Pa-3 SrN2O6(100) on P42/nmc ZrO2(001) / r²SCAN+rVV10 with HSE06 band edges / valence band offset ΔE_v (positive if lower in ZrO2): -0.46 eV / conduction band offset ΔE_c (positive if lower in ZrO2): -0.37 eV
Ge3N4(10-10)/SrCl2(110) heterojunction / r²SCAN+rVV10 with HSE06 band edges / valence band offset ΔE_v (positive if lower in SrCl2): 1.58 eV / conduction band offset ΔE_c (positive if lower in SrCl2): -1.24 eV
AlInAs2(100) [zincblende (110)]/ZnSe(110) heterojunction / HSE (remark: not checked against measurements) / valence band offset ΔE_v (positive if lower in ZnSe): 1.00 eV / conduction band offset ΔE_c (positive if lower in ZnSe): 0.07 eV
AgInS2(110)/AgGaSe2(110) heterojunction, lattice match 3 / HSE (remark: this method missed its lab check) / valence band offset ΔE_v (positive if lower in AgGaSe2): -0.46 eV / conduction band offset ΔE_c (positive if lower in AgGaSe2): -0.40 eV
Fm-3m PbS(111) on R-3 NiTiO3(0001) / r²SCAN+rVV10 with HSE06 band edges / valence band offset ΔE_v (positive if lower in NiTiO3): 2.71 eV
cubic GaN(100)/Ba2PdF6(100) heterojunction / r²SCAN+rVV10 with HSE06 band edges / valence band offset ΔE_v (positive if lower in Ba2PdF6): 1.27 eV / conduction band offset ΔE_c (positive if lower in Ba2PdF6): 0.25 eV
InN(0001)A/YSF(0001) heterojunction / r²SCAN+rVV10 with HSE06 band edges / valence band offset ΔE_v (positive if lower in YSF): 0.63 eV / conduction band offset ΔE_c (positive if lower in YSF): -2.21 eV
tetragonal HfO2(100)/CdZnTe2(112) [zincblende (110)] heterojunction / r²SCAN+rVV10 with HSE06 band edges / valence band offset ΔE_v (positive if lower in CdZnTe2): -3.45 eV / conduction band offset ΔE_c (positive if lower in CdZnTe2): 1.33 eV